rutile GeO₂, Os-on-Ge substitution (OsGe), charge +1, spin 3/2, about D2h symmetry, nucleus: Ge with 6 O at 1.87 to 1.95 Å, 3.48 Å from the atom with the most spin, mean of 4 alike | r2SCAN on HSE06 geometries (remark: the ground state is unsure) | quadrupole coupling eQVzz/h of ⁷³Ge: 18.1 MHz | net spin on the atom (in its Voronoi cell): 0.004 electrons
wurtzite AlN (space group P6₃mc), Ge–Ge defect pair (GeAl–GeAl), charge +1, spin 1/2, about Cs symmetry, nucleus: Ge with 4 N at 1.94 to 2.20 Å, part of the defect and with the most spin | DD-PBE0 on HSE06 geometries (remark: this charge is never the stable one) | quadrupole coupling eQVzz/h of ⁷³Ge: 12.5 MHz | net spin on the atom (in its Voronoi cell): 0.297 electrons
cubic Y2O3 (space group Ia-3), Al on Y's site next to Ge on Y's site, charge 0, spin 1/2, on the Y site with 6 O at a mean 2.28 Å and the Y site with 6 O at a mean 2.28 Å, about C1 symmetry, nucleus: Ge with 3 O at 1.82 to 1.89 Å, part of the defect and with the most spin | PBEsol on HSE06 geometries (remark: this charge is never the stable one) | quadrupole coupling eQVzz/h of ⁷³Ge: 16.5 MHz | net spin on the atom (in its Voronoi cell): 0.437 electrons
monoclinic Ga₂O₃, Ge–O defect pair (Ge(Ga)–Oᵢ), charge 0, spin 1/2, on the Ga site with 4 O at a mean 1.84 Å, about C1 symmetry, nucleus: Ge with 5 O at 1.79 to 1.88 Å, part of the defect, 1.88 Å from the atom with the most spin | PBEsol on HSE06 geometries (remark: this charge is never the stable one) | quadrupole coupling eQVzz/h of ⁷³Ge: -22.5 MHz | net spin on the atom (in its Voronoi cell): 0.000 electrons